DFT results

According to PBEsol on HSE06 geometries, B on Si's site next to interstitial C in diamond cubic Si (space group Fd-3m) (charge 0, spin 1/2, about C2v symmetry, nucleus: Si with 4 Si at 2.34 to 2.36 Å, 3.37 Å from the atom with the most spin, mean of 4 alike) has a spin-up minus spin-down electron count in the atom's Voronoi cell of 0.027 electrons.